Simulation summary

DFT (r2SCAN) gives Mg2GaGe in Amm2 a Drude plasma energy ħΩ_p of 4.76 eV, a v_F,rms of 10.3 ×10⁵ m/s, a product of resistivity and mean free path of 23.2 ×10⁻¹⁶ Ω m², a smallest principal plasma frequency of 3.91 eV, a plasma frequency along the direction where it is highest of 5.98 eV and a ρ × λ (best axis) of 15.7 ×10⁻¹⁶ Ω m². DFT (r2SCAN) gives Ta3V8Au in P3m1 a formation energy from the elements of -0.05 eV per atom. DFT (r2SCAN) predicts that Mg2Pt4In3 in Cmce has a N(E_F) including spin-orbit coupling of 0.32 per eV per atom. DFT (r2SCAN) predicts that Li2CO3 (dilithium carbonate) in P63/mcm has a principal EFG component V_zz at the Li site of -0.102 ×10²¹ V/m², a lithium electric field gradient (EFG) asymmetry parameter of 0.00, a magnitude of C_Q(Li) of 0.099 MHz, a max. NQR freq. (Li) of 0.050 MHz, a principal EFG component V_zz at the C site of 3.34 ×10²¹ V/m² and a carbon electric field gradient (EFG) asymmetry parameter of 0.00.